With the study of a defect in DD-RSH-CAM (with r²SCAN+rVV10's lattice and size correction), we obtain for interstitial Ag in monoclinic As2Se3 [P21/c] a donor level below the CBM (DD-RSH-CAM) of 0.33 eV, an E<sub>A</sub> − E<sub>VBM</sub> of the defect (DD-RSH-CAM) of 1.92 eV and a deepest defect level from the nearest band edge (DD-RSH-CAM) of 0.33 eV.

Calculations on interstitial beryllium in beta-GeSe<sub>2</sub> with the study of a defect in DD-RSH-CAM (with r²SCAN+rVV10's lattice and size correction) yield a donor level below the CBM (DD-RSH-CAM) of 1.59 eV and a deepest defect level from the nearest band edge (DD-RSH-CAM) of 1.59 eV.

Calculations on interstitial Mg in MgHg3Te4 [P-43m] with a hydrogen-like model (on r²SCAN+rVV10's band mass) (remark: a hydrogen-like estimate) yield a donor level below the CBM (DD-RSH-CAM) of 0.00 eV and a deepest defect level from the nearest band edge (DD-RSH-CAM) of 0.01 eV.

With a hydrogen-like model (on r²SCAN's band mass), we obtain for interstitial sodium in InAgS<sub>2</sub> [Pna2<sub>1</sub>] (remark: a hydrogen-like estimate) a donor level below the CBM (DD-RSH-CAM) of 0.02 eV and a deepest defect level from the nearest band edge (DD-RSH-CAM) of 0.02 eV.